formula; symmetry; theory; remark; alloy formation enthalpy from the C2/m parent compounds Sc3S4 and Lu3S4 [meV per atom]
Lu2ScS4; Cm, no. 8; BEEF-vdW; doubtful: it includes the strain energy of another functional's geometry; 0.158